First-principles data

r²SCAN gives cubic O3SrTc (No. 221) a 4d-projected electron count per Tc site in the occupied bands of 4.8, an occupied Tc 4d band center relative to the valence band maximum of -4.07 eV, a 2p-projected electron count per O site in the occupied bands of 5.1 and an occupied O 2p band center relative to the valence band maximum of -4.43 eV. r²SCAN gives hexagonal Ge3NdV (No. 194) a 5d-projected electron count per Nd site in the occupied bands of 2.2, a barycentre of the filled part of the Nd 5d band referenced to the Fermi energy of -3.36 eV, a 3d-projected electron count per V site in the occupied bands of 4.0, a barycentre of the filled part of the V 3d band referenced to the Fermi energy of -1.64 eV, a 4s-projected electron count per Ge site in the occupied bands of 1.4 and a barycentre of the filled part of the Ge 4s band referenced to the Fermi energy of -8.87 eV. r²SCAN predicts that tetragonal Ga3Ni4SiSr2 (No. 115) has a 3p-projected electron count per Si site in the occupied bands of 3.1 and a barycentre of the filled part of the Si 3p band referenced to the Fermi energy of -3.02 eV. r2SCAN+U+rVV10 gives monoclinic Cl6CoKRh (No. 5) a 3p-projected electron count per Cl site in the occupied bands of 5.5 and an occupied Cl 3p band center relative to the valence band maximum of -2.67 eV. r²SCAN gives monoclinic BaGa2La2Ni4 (No. 12) a 5p-projected electron count per Ba site in the occupied bands of 5.9, a barycentre of the filled part of the Ba 5p band referenced to the Fermi energy of -13.74 eV, a 5d-projected electron count per La site in the occupied bands of 2.3, a barycentre of the filled part of the La 5d band referenced to the Fermi energy of -2.02 eV, a 4f-projected electron count per La site in the occupied bands of 0.2 and a barycentre of the filled part of the La 4f band referenced to the Fermi energy of -1.51 eV. r2SCAN+U predicts that K3Fe2(PO4)3 (C2/c) has a 2p-projected electron count per O site in the occupied bands of 5.1 and an occupied O 2p band center relative to the valence band maximum of -2.74 eV. r²SCAN predicts that rhombohedral As3Sc8SiTe4 (No. 166) has a 4p-projected electron count per As site in the occupied bands of 4.1, a barycentre of the filled part of the As 4p band referenced to the Fermi energy of -3.38 eV, a 5s-projected electron count per Te site in the occupied bands of 1.7, a barycentre of the filled part of the Te 5s band referenced to the Fermi energy of -12.34 eV, a 5p-projected electron count per Te site in the occupied bands of 4.7 and a barycentre of the filled part of the Te 5p band referenced to the Fermi energy of -3.95 eV. r2SCAN+rVV10 gives monoclinic MoO4Zn (No. 15) a 3d-projected electron count per Zn site in the occupied bands of 9.9, an occupied Zn 3d band center relative to the valence band maximum of -4.20 eV, a 4d-projected electron count per Mo site in the occupied bands of 3.3, an occupied Mo 4d band center relative to the valence band maximum of -4.16 eV, a 2p-projected electron count per O site in the occupied bands of 4.9 and an occupied O 2p band center relative to the valence band maximum of -2.56 eV.